Computed values

## gas-phase abstraction Co(acac)2 + O → Co(CH3C(O)CHC(CH2)O)(acac) + OH, acac: acetylacetonate
ωB97M-V//ωB97X-D3(BJ) results
Eckart tunneling factor at the highest transition state (100 °C, sextet path): 4.7
Eckart tunneling factor at the highest transition state (200 °C, sextet path): 2.6
Eckart tunneling factor at the highest transition state (300 °C, sextet path): 2
Eckart tunneling factor at the highest transition state (400 °C, sextet path): 1.6

## the gas-phase ligand exchange SnH2(CH3)2 + BH3 → SnH3(CH3) + BH2CH3
ωB97M-V//ωB97X-D3(BJ) results
transmission coefficient κ (Eckart tunneling, highest TS, 100 °C): 1.1
transmission coefficient κ (Eckart tunneling, highest TS, 200 °C): 1
transmission coefficient κ (Eckart tunneling, highest TS, 300 °C): 1
transmission coefficient κ (Eckart tunneling, highest TS, 400 °C): 1

## gas-phase reaction (C5H5)Ta(CO)4 + CH3OH → Ta(CH3O)(CO)4 + C5H6
ωB97M-V//ωB97X-D3(BJ) results
transmission coefficient κ (Eckart tunneling, highest TS, 100 °C): 1.6
transmission coefficient κ (Eckart tunneling, highest TS, 200 °C): 1.3
transmission coefficient κ (Eckart tunneling, highest TS, 300 °C): 1.2
transmission coefficient κ (Eckart tunneling, highest TS, 400 °C): 1.2

## gas-phase reaction Ru(dmpd)2 + C6H5OH → Ru(OC6H5)(dmpd) + Hdmpd, second reactant: a molecular model of a phenolic hydroxyl; surface modeled: an oxidised carbon mask, or a resist; Hdmpd: 2,4-dimethyl-1,3-pentadiene, dmpd: 2,4-dimethylpentadienyl
ωB97M-V//ωB97X-D3(BJ) results
transmission coefficient κ (Eckart tunneling, highest TS, 100 °C): 1
transmission coefficient κ (Eckart tunneling, highest TS, 200 °C): 1
transmission coefficient κ (Eckart tunneling, highest TS, 300 °C): 1
transmission coefficient κ (Eckart tunneling, highest TS, 400 °C): 1